Computed values

K27Li5Si32 (P1)
functional: DD-r²SCANH
computed band gap: 2.77 eV

Sr2Ni2ScO4Cl2F (Cmcm)
functional: r²SCAN+rVV10
largest atomic moment: 1.59 μB
magnetisation: 0.00 T
lead of parallel spins over the best other order: -117 meV per magnetic atom